* Ta2RhCu in P4mm, No. 99: r2SCAN (remark: metallic, and in good metals electrons carry most of the heat) K/μ 3.88, speed of sound (longitudinal) 4.61 km s⁻¹, shear sound velocity 2.02 km s⁻¹, average elastic wave velocity v_m 2.28 km s⁻¹, Debye temperature θ_D 273 K, κ_min 0.78 W/m-K
* GdTmCu2O4 in P-3m1, No. 164: r2SCAN electron effective mass for density of states calculations 1.9 m₀, effective DOS N_c (T = 300 K) 6.5e+19 cm^-3, energy difference from the first conduction band to the next with the same spin 0.05 eV, valence-band hole effective mass 3.7 m₀, m*_DOS,h 14 m₀, effective density of states in the valence band at 300 K 1.3e+21 cm^-3
* BaSr3Cl8 in Pm-3m: r²SCAN+rVV10 formation energy relative to the convex hull 19 meV/atom, atomisation energy per atom 4.49 eV/atom, volumetric mass density 3.26 g cm⁻³
* Rb2CuAuH6 in I4/mmm, No. 139: r2SCAN m_e* in the ab plane 0.44 m₀, electron mass parallel to the c-axis 3.6 m₀